Computed values

* fluorinated monoclinic HfO2(001), with 7.6 bridging F per nm², surface Hf atom (bonded to 4 O and 2 F, and to O of the adsorbate; 0.9 Å below the adsorbate-free surface's top heavy atom) beside intact adsorbed MoO2Cl2, coverage 0.95 per nm²: r²SCAN ΔSCF on r²SCAN+rVV10 geometries (remark: its lab check passed, but had no case like this; one of several forms of this termination; the surface is metastable, as it has a lower form; partly dissociated, with a bond stretched by over 18%; less sure for a transition metal in a compound) Hf 4f7/2 binding energy shift relative to the substrate peak 0.09 eV, initial-state contribution to the substrate-referenced hafnium 4f7/2 binding-energy shift -0.14 eV, final-state relaxation term in BE(Hf 4f7/2) − BE(substrate Hf 4f7/2) 0.23 eV